## a-SiO$_{2}$ surface with OH coverage of 4.1 nm⁻², etch step (*O)2SiF2 + PF3(g) → (*O)SiF3 + *OPF2 (PF3 breaking the Si-O back bond; once the site has reacted with 1 HF), cleavage of the 1.61 Å bond of the Si initially coordinated by F at 1.57 and 1.58 Å and O at 1.60 and 1.61 Å, cell area 1.45 nm²
HSE06-D3(BJ)//r2SCAN+rVV10 with a ωB97M-V cluster correction results
remark: not checked against measurements; one patch of a glass that a learned potential made; one site of one small amorphous model; the surface is metastable, as it has a lower form
ΔE$_{ads}$ prior to reaction (< 0 when bound): -0.57 eV
reaction energy ΔE$_{r}$ (product relative to isolated reactants): -0.24 eV